Computed values

compound  symmetry  method  remark  E_f [eV atom⁻¹]  measured
alpha-SnO  No. 129  BLYP  it relaxed far from the starting structure  -1.30  formation enthalpy -280.7 kJ/mol (298 K)
matlockite-type BaClF  P4/nmm  vdW-DF2  -  -3.65  -
monoclinic Al2Mo3O12  -  PBE  -  -2.31  -
orthorhombic Ag2Nb(S2)(P2S6)  No. 62  rVV10  -  -0.40  -